DFT results

With rev-vdW-DF2, we obtain for an ordered monolayer of C6H6O (R-OH → RO* + ½ H2, R = phenyl) on bare Au(111) (3.92 molecules per nm², 2 per cell) (remark: this kind of calculation missed its lab check; such changes were mostly too negative; without the herringbone reconstruction) an overlayer-induced change in work function ΔW of -0.64 eV. With r2SCAN+rVV10 on rev-vdW-DF2 geometries, we obtain for an ordered monolayer of the phosphonic acid C10H6F17O3P (R-PO(OH)2 → RPO3H* + ½ H2, R = 1H,1H,2H,2H-perfluorodecyl) on clean θ-TaN(0001) (Ta-terminated) (molecules packed at 3.36 per nm², 1 to a cell) (remark: this kind of calculation missed its lab check; such changes were mostly too negative; a packing that reacted further is lower, so the layer may not last) an overlayer-induced change in work function ΔW of -2.72 eV. With rev-vdW-DF2, we obtain for an ordered monolayer of the amine C4H11N (R-NH2 → RNH2*, R = butyl) on clean Re(0001) (molecules packed at 4.36 per nm², 2 to a cell) (remark: this kind of calculation missed its lab check; such changes were mostly too negative) an overlayer-induced change in work function ΔW of -2.80 eV. With r2SCAN+rVV10 on rev-vdW-DF2 geometries, we obtain for an ordered monolayer of the thiol C12H23F3S (R-SH → RS* + ½ H2, R = 12,12,12-trifluorododecyl) on clean Ta(110) (molecules packed at 3.26 per nm², 1 to a cell) (remark: this kind of calculation missed its lab check; such changes were mostly too negative) an overlayer-induced change in work function ΔW of -1.44 eV. Calculations on an ordered monolayer of the thiol C11H25NS (R-SH → RS* + ½ H2, R = 11-aminoundecyl) on clean Rh(111) (molecules packed at 5.36 per nm², 1 to a cell) with r2SCAN+rVV10 on rev-vdW-DF2 geometries (remark: this kind of calculation missed its lab check; such changes were mostly too negative) yield an overlayer-induced change in work function ΔW of -2.19 eV. With r2SCAN+rVV10 on rev-vdW-DF2 geometries, we obtain for an ordered monolayer of the sulfonic acid C10H5F17O3S (R-SO3H → RSO3* + ½ H2, R = 1H,1H,2H,2H-perfluorodecyl) on clean Mo(110) (molecules packed at 3.58 per nm², 1 to a cell) (remark: this kind of calculation missed its lab check; such changes were mostly too negative) an overlayer-induced change in work function ΔW of -0.15 eV. With BEEF-vdW on rev-vdW-DF2 geometries, we obtain for an ordered monolayer of C6H6O (R-OH → RO* + H*, R = phenyl, H* on a surface anion) on pristine (0001) surface of hexagonal La₂O₃ (molecules packed at 2.99 per nm², 2 to a cell) (remark: this kind of calculation missed its lab check; such changes were mostly too negative; includes a rearrangement of the surface) a vacuum level shift ΔE_vac on coating, excluding band bending of -0.42 eV. Calculations on an ordered monolayer of the phosphonic acid C18H39O3P (R-PO(OH)2 → RPO3H* + ½ H2, R = octadecyl) on bare TiN(100) surface (molecules packed at 4.48 per nm², 2 to a cell) with optB88-vdW on rev-vdW-DF2 geometries (remark: this kind of calculation missed its lab check; such changes were mostly too negative; noisy by about 0.05 eV) yield an overlayer-induced change in work function ΔW of 0.42 eV. Calculations on an ordered monolayer of the phosphonic acid C12H27O3P (R-PO(OH)2 → RPO3H* + ½ H2, R = dodecyl) on clean Ti(0001) (molecules packed at 3.85 per nm², 2 to a cell) with BEEF-vdW on rev-vdW-DF2 geometries (remark: this kind of calculation missed its lab check; r2SCAN+rVV10's magnetism here may be an artefact; such changes were mostly too negative; a packing that reacted further is lower, so the layer may not last; without spin, though the layer may be magnetic) yield an overlayer-induced change in work function ΔW of -1.98 eV. Calculations on an ordered monolayer of the carboxylic acid C7H6O2 (R-COOH → RCOO* + H*, R = phenyl, H* on a surface anion) on bare β-Ga₂O₃(010) (molecules packed at 2.91 per nm², 2 to a cell) with r2SCAN+rVV10 on rev-vdW-DF2 geometries (remark: this kind of calculation missed its lab check; such changes were mostly too negative) yield a vacuum level shift ΔE_vac on coating, excluding band bending of -2.25 eV. With BEEF-vdW on rev-vdW-DF2 geometries, we obtain for an ordered monolayer of the amine C4H11N (R-NH2 → RNH2*, R = butyl) on bare rutile TiO2(110) (2.61 molecules per nm², 1 per cell) (remark: this kind of calculation missed its lab check; sensitive to the slab's thickness; such changes were mostly too negative) a vacuum level shift ΔE_vac on coating, excluding band bending of -1.95 eV. Calculations on an ordered monolayer of the carboxylic acid C12H24O2 (R-COOH → RCOO* + H*, R = undecyl, H* on a surface anion) on bare w-ZnO(10-10) (molecules packed at 2.98 per nm², 1 to a cell) with rev-vdW-DF2 (remark: this kind of calculation missed its lab check; such changes were mostly too negative) yield a vacuum level shift ΔE_vac on coating, excluding band bending of -0.70 eV. With r2SCAN+rVV10 on rev-vdW-DF2 geometries, we obtain for an ordered monolayer of the sulfonic acid C6H6O3S (R-SO3H → RSO3* + ½ H2, R = phenyl) on clean Ag(111) (molecules packed at 4.63 per nm², 2 to a cell) (remark: this kind of calculation missed its lab check; such changes were mostly too negative) an overlayer-induced change in work function ΔW of -1.05 eV. Calculations on an ordered monolayer of the thiol C8H18S (R-SH → RS* + ½ H2, R = octyl) on bare WC(0001), ending in W (molecules packed at 4.55 per nm², 1 to a cell) with rev-vdW-DF2 (remark: this kind of calculation missed its lab check; such changes were mostly too negative) yield an overlayer-induced change in work function ΔW of -2.27 eV. Calculations on an ordered monolayer of the thiol C10H5F17S (R-SH → RS* + ½ H2, R = 1H,1H,2H,2H-perfluorodecyl) on bare Al(111) (2.42 molecules per nm², 1 per cell) with optB88-vdW on rev-vdW-DF2 geometries (remark: this kind of calculation missed its lab check; such changes were mostly too negative; noisy by about 0.05 eV; a thicker slab binds a little more weakly) yield an overlayer-induced change in work function ΔW of 0.16 eV. Calculations on an ordered monolayer of the thiol C6H5F9S (R-SH → RS* + H*, R = 1H,1H,2H,2H-perfluorohexyl, H* on a surface anion) on bare AlN(10-10) surface (molecules packed at 2.59 per nm², 2 to a cell) with rev-vdW-DF2 (remark: this kind of calculation missed its lab check; such changes were mostly too negative) yield a vacuum level shift ΔE_vac on coating, excluding band bending of 0.11 eV. With rev-vdW-DF2, we obtain for an ordered monolayer of the amine C6H7N (R-NH2 → RNH2*, R = phenyl) on bare tetragonal SrTiO3(001), SrO-ended (molecules packed at 2.2 per nm², 2 to a cell) (remark: this kind of calculation missed its lab check; such changes were mostly too negative; protons moved, so the layer isn't quite the equation's product) a vacuum level shift ΔE_vac on coating, excluding band bending of 0.94 eV. Calculations on an ordered monolayer of the phosphonic acid C8H19O3P (R-PO(OH)2 → RPO3H* + ½ H2, R = octyl) on clean Ni(111) (molecules packed at 4.81 per nm², 1 to a cell) with r2SCAN+rVV10 on rev-vdW-DF2 geometries (remark: this kind of calculation missed its lab check; such changes were mostly too negative) yield an overlayer-induced change in work function ΔW of -1.16 eV. Calculations on an ordered monolayer of the sulfonic acid C4H10O3S (R-SO3H → RSO3* + H*, R = butyl, H* on a surface anion) on clean α-Al₂O₃(1-102) surface (molecules packed at 4.11 per nm², 1 to a cell) with r2SCAN+rVV10 on rev-vdW-DF2 geometries (remark: this kind of calculation missed its lab check; such changes were mostly too negative) yield a vacuum level shift ΔE_vac on coating, excluding band bending of -1.11 eV. Calculations on an ordered monolayer of the carboxylic acid C5H10O2 (R-COOH → RCOO* + ½ H2, R = butyl) on bare NiAl(110) surface (molecules packed at 4.33 per nm², 1 to a cell) with BEEF-vdW on rev-vdW-DF2 geometries (remark: this kind of calculation missed its lab check; such changes were mostly too negative) yield an overlayer-induced change in work function ΔW of -1.77 eV. Calculations on an ordered monolayer of the carboxylic acid C11H5F17O2 (R-COOH → RCOO* + H*, R = 1H,1H,2H,2H-perfluorodecyl, H* on a surface anion) on bare MgO(100) surface (molecules packed at 2.84 per nm², 1 to a cell) with optB88-vdW on rev-vdW-DF2 geometries (remark: this kind of calculation missed its lab check; such changes were mostly too negative) yield a vacuum level shift ΔE_vac on coating, excluding band bending of 2.11 eV. Calculations on an ordered monolayer of the phosphonic acid C6H7O3P (R-PO(OH)2 → RPO3H* + ½ H2, R = phenyl) on bare RuAl(110) (3.19 molecules per nm², 2 per cell) with BEEF-vdW on rev-vdW-DF2 geometries (remark: this kind of calculation missed its lab check; r2SCAN+rVV10's magnetism here may be an artefact; such changes were mostly too negative; a ring has leant over, and binds through its carbons) yield an overlayer-induced change in work function ΔW of -0.12 eV. Calculations on an ordered monolayer of the sulfonic acid C10H5F17O3S (R-SO3H → RSO3* + ½ H2, R = 1H,1H,2H,2H-perfluorodecyl) on clean Co(0001) (molecules packed at 2.72 per nm², 1 to a cell) with r2SCAN+rVV10 on rev-vdW-DF2 geometries (remark: this kind of calculation missed its lab check; such changes were mostly too negative) yield an overlayer-induced change in work function ΔW of -0.94 eV. With optB88-vdW on rev-vdW-DF2 geometries, we obtain for an ordered monolayer of the silanetriol C10H7F17O3Si (O-H* + R-Si(OH)3 → O-Si(OH)2R* + H2O, R = 1H,1H,2H,2H-perfluorodecyl) on α-quartz SiO2(10-10) with 7.6 vicinal silanols per nm² (molecules packed at 3.82 per nm², 1 to a cell) (remark: this kind of calculation missed its lab check; such changes were mostly too negative; the silanes aren't cross-linked) a vacuum level shift ΔE_vac on coating, excluding band bending of 2.07 eV.